First-principles data

- C5Si9 in R3m: MACE-MPA-0 (machine-learned potential) (remark: without LO-TO splitting) maximum zone-center phonon frequency (no LO-TO splitting) 729 cm⁻¹
- γ-GeTe: rev-vdW-DF2 theoretical density 6.151 g/cm³, average nearest-neighbor distance 2.907 Å, cell length a 12.00 Å, b-axis length 4.227 Å, unit-cell edge length c 4.263 Å, shortest Ge nearest-neighbor distance 2.907 Å; vs observed: GeTe (R3m): density = 6.14 g/cm³
- In4YAl3N8 in Cm: PET-MAD-S 1.6 (machine-learned potential) bulk modulus B 155 GPa
- wurtzite GaSb in P63mc: PBEsol elastic modulus C44 24.43 GPa, Poisson's ratio (Voigt–Reuss–Hill average) 0.251, Vickers hardness (empirical model) 4.592 GPa, isotropic aggregate VP 4.048 km/s, isotropic aggregate VS 2.336 km/s, θD from the mean sound velocity 252.7 K; vs observed: GaSb (F-43m): Knoop hardness = 450 kgf/mm² (300 K), longitudinal speed of sound = 4.26 km/s (298 K), transverse speed of sound = 2.52 km/s, Debye temperature = 266 K; GaSb (sphalerite, F-43m): Poisson's ratio = 0.3